Simulation summary

Calculations on orthorhombic HfZrTi2As2 (Cmcm, No. 63) with MACE-MPA-0 (machine-learned potential) yield a bulk modulus of 161 GPa.

Calculations on tetragonal LuCrRh6 (P4/mmm, No. 123) with HSE06 yield a lowest optical phonon at the zone centre (negative if imaginary) of 82.48 cm⁻¹.

Calculations on LaIr2Zn2 (I4/mmm) (+3.6% shear strain between [100] and [001]) with HISS yield a calculated band gap of 0.00 eV.

Calculations on Heusler NbCo2Al (Fm-3m) with PBEsol yield an energy of formation of -0.44 eV per atom.

Calculations on W2MoS4Te2 (Cm) (+2% uniaxial strain along [010]) with r²SCAN+rVV10 yield a calculated smallest direct gap of 1.372 eV.

With HSE06, we obtain for Y2TaN3O (Immm) (on the lattice of La2TaN3O) a calculated smallest direct gap of 1.469 eV.

With OFR2, we obtain for rhombohedral Nb5C4N (R-3m, No. 166) a density of states within about 0.2 eV of the Fermi level of 0.391 states/eV per atom.

With optPBE-vdW, we obtain for monoclinic Fe6PtPd (C2/m, No. 12) (P4/mmm atomic arrangement) a calculated band gap of 0.00 eV.